Computed values

We ran r²SCAN+rVV10 on tetragonal CaIn2Te4 (space group I422, #97) and found that its elastic stiffness C11 is 33.7 GPa, its elastic stiffness C12 is 30.3 GPa, its elastic stiffness C13 is 15.7 GPa, its elastic stiffness C33 is 78.7 GPa, its elastic stiffness C44 is 16.8 GPa and its elastic stiffness C66 is 16.8 GPa.

When tetragonal Ca5Ga (space group P4/mmm, #123) is calculated with r2SCAN, the elastic stiffness C11 is 49.3 GPa, the elastic stiffness C12 is 2.4 GPa, the elastic stiffness C13 is 16.5 GPa, the elastic stiffness C33 is 29.4 GPa, the elastic stiffness C44 is 19.5 GPa and the elastic stiffness C66 is 10.3 GPa.

When NiIn(BO3)2 (space group P-1) is calculated with r²SCAN+U, the elastic stiffness C24 is 12.7 GPa, the elastic stiffness C25 is -12.7 GPa, the elastic stiffness C26 is 4.2 GPa, the elastic stiffness C34 is -6.6 GPa, the elastic stiffness C35 is 1.1 GPa and the elastic stiffness C36 is 0.2 GPa.

We ran r2SCAN on Sr2PdAu3Al4 (space group P-4m2) and found that its elastic stiffness C11 is 136 GPa, its elastic stiffness C12 is 41.3 GPa, its elastic stiffness C13 is 71.0 GPa, its elastic stiffness C33 is 110 GPa, its elastic stiffness C44 is 31.8 GPa and its elastic stiffness C66 is 20.7 GPa.

When orthorhombic Au2Cu3Zn3 (space group Pmmm, #47) is calculated with r2SCAN, the elastic stiffness C11 is 168 GPa, the elastic stiffness C12 is 124 GPa, the elastic stiffness C13 is 130 GPa, the elastic stiffness C22 is 167 GPa, the elastic stiffness C23 is 131 GPa and the elastic stiffness C33 is 165 GPa.

When orthorhombic OsPr3 (space group Pnma, #62) is calculated with r2SCAN, the elastic stiffness C44 is 10.6 GPa, the elastic stiffness C55 is 28.1 GPa and the elastic stiffness C66 is 24.4 GPa.

We ran r2SCAN on tetragonal InPPt5 (space group P4/mmm, #123) and found that its elastic stiffness C11 is 299 GPa, its elastic stiffness C12 is 226 GPa, its elastic stiffness C13 is 159 GPa, its elastic stiffness C33 is 341 GPa, its elastic stiffness C44 is 50.6 GPa and its elastic stiffness C66 is 132 GPa.

We ran r2SCAN on monoclinic Ca2O2Se2Sn (space group C2/m, #12) (remark: elastically unstable) and found that its elastic stiffness C44 is 3.2 GPa, its elastic stiffness C55 is 39.2 GPa, its elastic stiffness C66 is 18.1 GPa, its elastic stiffness C15 is -12.2 GPa, its elastic stiffness C25 is 0.5 GPa and its elastic stiffness C35 is -4.1 GPa.

We ran r2SCAN on MgCdO2 (space group I-42d) and found that its elastic stiffness C11 is 142 GPa, its elastic stiffness C12 is 107 GPa, its elastic stiffness C13 is 105 GPa, its elastic stiffness C33 is 124 GPa, its elastic stiffness C44 is 54.3 GPa and its elastic stiffness C66 is 50.4 GPa.

When monoclinic Br7CsPb3 (space group C2/m, #12) is calculated with r²SCAN+rVV10, the elastic stiffness C46 is 4.0 GPa.

When Sc2Ir2Ga3 (space group C2/m) is calculated with r2SCAN, the elastic stiffness C11 is 183 GPa, the elastic stiffness C12 is 108 GPa, the elastic stiffness C13 is 86.4 GPa, the elastic stiffness C22 is 245 GPa, the elastic stiffness C23 is 117 GPa and the elastic stiffness C33 is 185 GPa.

When hexagonal Eu4H14Mg3 (space group P-62m, #189) is calculated with r2SCAN, the elastic stiffness C11 is 85.1 GPa, the elastic stiffness C12 is 22.4 GPa, the elastic stiffness C13 is 31.6 GPa, the elastic stiffness C33 is 75.8 GPa and the elastic stiffness C44 is 38.2 GPa.

When triclinic C16H28Cu4I4N4O2S2 (space group P-1, #2) is calculated with r²SCAN+rVV10, the elastic stiffness C11 is 25.8 GPa, the elastic stiffness C12 is 8.4 GPa, the elastic stiffness C13 is 11.5 GPa, the elastic stiffness C22 is 20.1 GPa, the elastic stiffness C23 is 8.5 GPa and the elastic stiffness C33 is 25.9 GPa.

We ran r²SCAN+rVV10 on tetragonal AlLa2NY (space group P4/mmm, #123) and found that its elastic stiffness C11 is 155 GPa, its elastic stiffness C12 is 26.8 GPa, its elastic stiffness C13 is 45.2 GPa, its elastic stiffness C33 is 150 GPa, its elastic stiffness C44 is 55.4 GPa and its elastic stiffness C66 is 34.6 GPa.

We ran r2SCAN on orthorhombic Cu2Ga3Sr (space group Cmcm, #63) and found that its elastic stiffness C11 is 125 GPa, its elastic stiffness C12 is 47.3 GPa, its elastic stiffness C13 is 41.6 GPa, its elastic stiffness C22 is 135 GPa, its elastic stiffness C23 is 63.4 GPa and its elastic stiffness C33 is 149 GPa.

When rhombohedral CoCr2MnSe6 (space group R3, #146) is calculated with r2SCAN, the elastic stiffness C11 is 134 GPa, the elastic stiffness C12 is 54.4 GPa, the elastic stiffness C13 is 62.8 GPa, the elastic stiffness C33 is 113 GPa, the elastic stiffness C44 is 40.6 GPa and the elastic stiffness C14 is -5.7 GPa.

When Ti3O5(SeO3) (space group P1) is calculated with r2SCAN, the elastic stiffness C44 is 40.1 GPa, the elastic stiffness C55 is 42.7 GPa, the elastic stiffness C66 is 43.6 GPa, the elastic stiffness C14 is -0.4 GPa, the elastic stiffness C15 is -9.9 GPa and the elastic stiffness C16 is -2.6 GPa.

When monoclinic C5Ca2Ni3Sr2 (space group C2/m, #12) is calculated with r2SCAN, the elastic stiffness C46 is -2.2 GPa.

When YSiO2N (space group Cmcm) is calculated with r2SCAN, the elastic stiffness C11 is 192 GPa, the elastic stiffness C12 is 61.5 GPa, the elastic stiffness C13 is 122 GPa, the elastic stiffness C22 is 210 GPa, the elastic stiffness C23 is 120 GPa and the elastic stiffness C33 is 289 GPa.

When triclinic C13H15Cl2NO2 (space group P-1, #2) is calculated with r²SCAN+rVV10, the elastic stiffness C24 is -0.9 GPa, the elastic stiffness C25 is -5.1 GPa, the elastic stiffness C26 is -3.9 GPa, the elastic stiffness C34 is 1.2 GPa, the elastic stiffness C35 is -4.5 GPa and the elastic stiffness C36 is -2.7 GPa.

We ran r2SCAN on monoclinic CoGe4Rh2 (space group C2/m, #12) and found that its elastic stiffness C11 is 201 GPa, its elastic stiffness C12 is 100 GPa, its elastic stiffness C13 is 65.8 GPa, its elastic stiffness C22 is 153 GPa, its elastic stiffness C23 is 111 GPa and its elastic stiffness C33 is 239 GPa.

When monoclinic barium selenate (space group P21/c, #14) is calculated with r2SCAN, the elastic stiffness C44 is 21.0 GPa, the elastic stiffness C55 is 15.7 GPa, the elastic stiffness C66 is 19.3 GPa, the elastic stiffness C15 is -1.4 GPa, the elastic stiffness C25 is -4.6 GPa and the elastic stiffness C35 is -8.5 GPa.

We ran r2SCAN on hexagonal barium metatitanate (space group P63/mmc, #194) and found that its elastic stiffness C11 is 234 GPa, its elastic stiffness C12 is 81.0 GPa, its elastic stiffness C13 is 65.9 GPa, its elastic stiffness C33 is 313 GPa and its elastic stiffness C44 is 53.8 GPa.

We ran r2SCAN on orthorhombic CuMnNiS4 (space group Imma, #74) and found that its elastic stiffness C11 is 149 GPa, its elastic stiffness C12 is 53.5 GPa, its elastic stiffness C13 is 73.4 GPa, its elastic stiffness C22 is 163 GPa, its elastic stiffness C23 is 82.1 GPa and its elastic stiffness C33 is 134 GPa.